First-principles data

| crystal | functional | remark | jump rate per path parallel to the step at its foot, 25 °C [s⁻¹] | jump rate per path parallel to the step at its foot, 100 °C [s⁻¹] | jump rate per path parallel to the step at its foot, 250 °C [s⁻¹] | jump rate per path parallel to the step at its foot, 400 °C [s⁻¹] |
|---|---|---|---|---|---|---|
| single Al adatom at an A-type step on Al(111) with 50% Zn in the edge row, at every other site | transition-state theory on RPBE with r2SCAN+rVV10's prefactor | the same calculation in r2SCAN+rVV10 missed its lab check on barriers; the adatom is metastable, as it's lower once it enters or rearranges the surface; the added element's arrangement is assumed | 2.2e+06 | 4.3e+07 | 1.3e+09 | 8.6e+09 |
| isolated Fe adatom at a close-packed step edge of W(110) | transition-state theory on PBEsol with r2SCAN+rVV10's prefactor | the same calculation in r2SCAN+rVV10 missed its lab check on barriers | 880 | 74000 | 1.1e+07 | 1.9e+08 |
| single Zn adatom at a type-A step edge (square microfacet) of Re(0001) | transition-state theory on PBEsol with r2SCAN+rVV10's prefactor | the same calculation in r2SCAN+rVV10 missed its lab check on barriers | 13000 | 710000 | 6.8e+07 | 8.5e+08 |
| isolated Hf adatom at a close-packed step edge of Ir(100) | transition-state theory on RPBE with r2SCAN+rVV10's prefactor | the same calculation in r2SCAN+rVV10 missed its lab check on barriers | 6.1 | 1400 | 640000 | 1.9e+07 |
| individual Zr adatom at the Pt(111) B-step with triangular microfacets | transition-state theory on RPBE with PBEsol's prefactor | the same calculation in r2SCAN+rVV10 missed its lab check on barriers; the adatom is metastable, as it's lower once it enters or rearranges the surface; the program warned about an electronic state | 5400 | 280000 | 2.6e+07 | 3.2e+08 |
| single Hf adatom at a type-A step edge (square microfacet) of Ni(111) | transition-state theory on RPBE | the same calculation in r2SCAN+rVV10 missed its lab check on barriers | 1.1e+08 | 7.7e+08 | 7.2e+09 | 2.5e+10 |